| crystal | case | method | remark | initial-state In 1s core-level binding energy shift relative to the In average in the defect-free film [eV] | change in the atom's initial-state In 1s binding energy on introducing the defect [eV] |
|---|---|---|---|---|---|
| amorphous In-Zn oxide (In:Zn = 5:1) | In atom (neighbours O at 2.05, 2.08, 2.10, 2.12 and 2.17 Å; nearest metal Zn at 3.13 Å; 2.7 Å from the defect) at an O vacancy (charge +2; the missing O was bonded to 4 In; nearest metals In at 2.3 Å, In at 2.7 Å, In at 2.7 Å, In at 2.8 Å and In at 3.4 Å) | r2SCAN | not checked against measurements; a learned potential made the glass; without the cell's charged background, about 0.2 eV higher per unit of positive charge; with the core hole its sign may differ | -0.12 | 0.38 |